DFT results

crystal  symmetry  system  method  remark  lowest eigenvalue of the saddle-point elastic dipole tensor relative to the orientation-averaged ground state (positive for lattice expansion) [eV]  second-largest eigenvalue of the migration dipole tensor P$_{sad}$ − ⟨P$_{gs}$⟩, ground state averaged over its orientations, positive sign for dilation [eV]  ΔP$_{max}$, largest principal elastic dipole of the transition state after subtracting the orientation-averaged ground-state dipole (positive for dilatation of the crystal) [eV]
zincblende SiGe  -  $\mathrm{Li_{i}}$ migration, an ordered alloy, path: the lowest for long-range travel, charge +1  DFT-r2SCAN  a rival form or path lies close; not checked against measurements  -0.4  2.6  2.6
3C-SiC  F$\bar{4}$3m, no. 216  $\mathrm{Cl_{i}}$ migration, path: the lowest for long-range travel, charge +1  DFT-r2SCAN  a rival form or path lies close; not checked against measurements  -12.2  6.1  10.8